Computed values

- gas-phase reaction Hf(N(CH3)2)3Cp → Hf(N(CH3)2)2Cp + N(CH3)2: rev-vdW-DF2//PBE0-D3(BJ) (remark: not checked against measurements) enthalpy of reaction at 298 K 360.4 kJ/mol
- ligand-exchange reaction Co(tmeda)Cl₂(g) + Si₂H₆(g) → CoH(tmeda)Cl(g) + SiH₃SiH₂Cl(g), tmeda: tetramethylethylenediamine: ωB97M-V//ωB97X-D3(BJ) (remark: not checked against measurements) ΔH_rxn at 298 K 95.0 kJ/mol, Gibbs free energy of reaction at 100 °C and 1 bar 85.0 kJ/mol, Gibbs free energy of reaction at 200 °C and 1 bar 82.1 kJ/mol, Gibbs free energy of reaction at 300 °C and 1 bar 79.1 kJ/mol, Gibbs free energy of reaction at 400 °C and 1 bar 76.0 kJ/mol